## AgIn3 (R-3m, no. 166)
r²SCAN results
Ag 4d contribution to N(EF) in states per eV per Ag atom: 0.050
In 5s contribution to N(EF) in states per eV per In atom: 0.12
In 5p contribution to N(EF) in states per eV per In atom: 0.29

## AlCaOSc2 (P4/mmm, no. 123)
r²SCAN results
Ca 3d contribution to N(EF) in states per eV per Ca atom: 0.29
Sc 3d contribution to N(EF) in states per eV per Sc atom: 0.98
Al 3p contribution to N(EF) in states per eV per Al atom: 0.022
O 2p contribution to N(EF) in states per eV per O atom: 0.027

## LiGa(BO3)(OH)·H2O (Cc)
r2SCAN+rVV10 results
hole eff. mass (b direction): 2.4 m0
hole effective mass along [100]: 2.7 m0

## Au3FrRb2 (P4/mmm, no. 123)
r²SCAN results
E_above_hull: 21 meV per atom
ρ_calc: 7.48 g/cc
E_form (SOC): -0.244 eV/atom

## Ge4Rh7Y3 (C2/m, no. 12)
r²SCAN results
interband contribution to ε2 at 3 eV: 12
interband contribution to ε2 at 5 eV: 7.0

## As4Cu3O16Zn3 (P21/c, no. 14)
r2SCAN+U results
distance between the nearest arsenic and oxygen atoms: 1.65 angstrom
distance between the nearest zinc and oxygen atoms: 1.90 angstrom
distance between the nearest copper and oxygen atoms: 1.91 angstrom

## Cd3Cl2O2 (P21/c, no. 14)
r²SCAN results
B0: 75 GPa

## As3BiY4 (P63/mmc, no. 194)
r2SCAN+rVV10 results
mean Bader basin volume V_Bader of Y: 16.0 Å³
mean Bader basin volume V_Bader of Bi: 41.9 Å³
mean Bader basin volume V_Bader of As: 34.1 Å³

## V2CrIr2CuAl2 (P-4m2)
r²SCAN results
magnitude of the V spin magnetic moment with spin-orbit coupling: 0.84 μB
magnitude of the Cr spin magnetic moment with spin-orbit coupling: 1.58 μB

## Er3S6Sm (P21/m, no. 11)
r²SCAN results
B0: 80 GPa

## CaIr2Si (I41/amd), 193Ir Mössbauer spectrum
r²SCAN results
average isomer shift relative to Ir metal: 1.16 mm/s

## silica (P21/c, no. 14)
r²SCAN results
Bader partial charge averaged over Si sites: 3.37 e
Bader partial charge averaged over O sites: -1.68 e